compound  space group  functional  remark  ΔE_f [eV/atom]  measured
magnesite (magnesium carbonate)  R3̄c  GGA-PBE  -  -2.0  formation enthalpy = -1096 kJ/mol (298 K)
Ti₂AlN MAX phase  -  optB88-vdW  -  -1.3  -
triclinic AgBiP₂S₆  P1̄  MS2  it relaxed far from the starting structure  -0.3  -
wurtzite InN  P63mc  PET-OMat (a learned potential that was trained on PBE), at its own relaxed structure and not DFT's  -  0.1  formation enthalpy = -4.8 kcal/mol, or -0.104 eV/atom (298 K)